Calculated properties

Formula; Symmetry; Case; Functional; Remark; Result
NiZnGa; Pmmm; neutral Ni vacancy, supercell size: 36 atoms; r2SCAN; -; mean density of states in a window of roughly ±0.4 eV centred on E_F 0.357 states/eV per atom
CuCr5Se8; I-4m2; neutral Cr vacancy (6-fold site), supercell size: 28 atoms; optB88-vdW; -; "mean density of states in a window of roughly ±0.4 eV centred on E_F 0.397 states/eV per atom; spin polarisation near the Fermi level 71.54 %; cell spin magnetic moment 24.07 Bohr magnetons; largest local magnetic moment (spin contribution) 3.225 Bohr magnetons"
Ba2InReO6; Fm-3m; Zn incorporated on the In sublattice, 1 out of 4; r2SCAN; -; "mean density of states in a window of roughly ±0.4 eV centred on E_F 0.313 states/eV per atom; spin polarisation near the Fermi level 99.77 %; cell spin magnetic moment 7 Bohr magnetons; largest local magnetic moment (spin contribution) 0.968 Bohr magnetons"
TaIrNiZn; I-4m2; -; PBEsol; -; mean density of states in a window of roughly ±0.4 eV centred on E_F 0.531 states/eV per atom
La2Cu3ZnSn4; P-4m2; -; MS2; -; mean density of states in a window of roughly ±0.4 eV centred on E_F 0.285 states/eV per atom
ordered Ga0.4Al0.6; R-3m; neutral native Al interstitial, supercell size: 65 atoms; BLYP; -; mean density of states in a window of roughly ±0.4 eV centred on E_F 0.367 states/eV per atom
Ti3NbMn4; Pmmm; Cd incorporated on the Mn sublattice (next to 4 Nb and 4 Ti), 12.5% Cd doping; TM; -; "mean density of states in a window of roughly ±0.4 eV centred on E_F 0.860 states/eV per atom; spin polarisation near the Fermi level -22.30 %; largest local magnetic moment (spin contribution) 0.478 Bohr magnetons"
Mn2CoGe; P4/mmm; -; r2SCAN; -; "mean density of states in a window of roughly ±0.4 eV centred on E_F 0.618 states/eV per atom; spin polarisation near the Fermi level -27.27 %; largest local magnetic moment (spin contribution) 2.861 Bohr magnetons"
Zr3TaS8; R-3m; -; r²SCAN+D3(BJ)-ATM; -; mean density of states in a window of roughly ±0.4 eV centred on E_F 0.309 states/eV per atom
yttrium nickel borocarbide; I4/mmm; neutral Y vacancy, supercell size: 30 atoms; PBEsol; -; mean density of states in a window of roughly ±0.4 eV centred on E_F 0.328 states/eV per atom
AgZn4In; F-43m; neutral In vacancy, supercell size: 24 atoms; OFR2; doubtful; mean density of states in a window of roughly ±0.4 eV centred on E_F 0.305 states/eV per atom
Ti3Pt2Ga; P4/mmm; -; TASK; -; mean density of states in a window of roughly ±0.4 eV centred on E_F 0.831 states/eV per atom
La3IrPt; C2/m; Cu incorporated on the Pt sublattice, 1 out of 6; r2SCAN; -; mean density of states in a window of roughly ±0.4 eV centred on E_F 0.761 states/eV per atom
tetragonal Nb4N3; -; P incorporated on the N sublattice (site 2 of 2), 1 out of 15; r²SCAN+SOC; -; mean density of states in a window of roughly ±0.4 eV centred on E_F 0.415 states/eV per atom
TaRu3B; Pm-3m; neutral native Ta interstitial, supercell size: 40 atoms; BLYP; -; mean density of states in a window of roughly ±0.4 eV centred on E_F 0.398 states/eV per atom
BaPtSn3; I4mm; As substituting for Sn (8-fold site), 1 in 15; optB88-vdW; -; mean density of states in a window of roughly ±0.4 eV centred on E_F 0.360 states/eV per atom
MgScNi4; F-43m; neutral Mg-on-Ni antisite, supercell size: 24 atoms; PBEsol; -; mean density of states in a window of roughly ±0.4 eV centred on E_F 0.751 states/eV per atom
Sr2Fe3O3Se2; Pbam; As substituting for Se, 1 in 8; WC; -; "mean density of states in a window of roughly ±0.4 eV centred on E_F 0.550 states/eV per atom; spin polarisation near the Fermi level -56.60 %; cell spin magnetic moment 46.24 Bohr magnetons; largest local magnetic moment (spin contribution) 3.498 Bohr magnetons"
TaIrSi; Pnma; -; r2SCAN; -; mean density of states in a window of roughly ±0.4 eV centred on E_F 0.267 states/eV per atom
Pd5Sn; R32; -; HSE06; -; mean density of states in a window of roughly ±0.4 eV centred on E_F 0.436 states/eV per atom
BaCu2O3; Cmmm; neutral Cu interstitial, 36-atom cell; r²SCAN+D4; -; mean density of states in a window of roughly ±0.4 eV centred on E_F 0.302 states/eV per atom
Zr4V8W4C7N; Fmm2; -; PBEsol; -; "mean density of states in a window of roughly ±0.4 eV centred on E_F 0.508 states/eV per atom; energy of mixing ΔE_mix (reference states: ZrV2WN2 and ZrV2WC2, both in space group Pmma) 9.082 meV/atom"
Cu8In3Sn; Cm; neutral In vacancy (next to 12 Cu, 1 In and 3 Sn), supercell size: 36 atoms; BEEF-vdW; -; mean density of states in a window of roughly ±0.4 eV centred on E_F 0.303 states/eV per atom
Pd2AuCu3; P4/mmm; Fe incorporated on the Pd sublattice, 1 out of 8; r2SCAN; -; "mean density of states in a window of roughly ±0.4 eV centred on E_F 0.378 states/eV per atom; spin polarisation near the Fermi level -30.55 %; cell spin magnetic moment 3.595 Bohr magnetons; largest local magnetic moment (spin contribution) 3.321 Bohr magnetons"